Simulation summary

r²SCAN gives a near-interface O vacancy plus H at the 4H-SiC(11-20)/SiO2 interface (distance from interface 1 into the amorphous SiO2: 0.6 Å) (remark: one site in one model; the passivant doesn't stay bonded at the defect; involves a charge that breaks a bond of the interface's own; not checked against measurements) a binding energy (positive if bound) relative to interstitial H 2.1 Å into the amorphous SiO2 (Fermi level at mid-gap of 4H-SiC) of -0.30 eV and a binding energy (positive if bound) relative to interstitial H 2.1 Å into the amorphous SiO2 (Fermi level at the CBM of 4H-SiC) of 0.05 eV.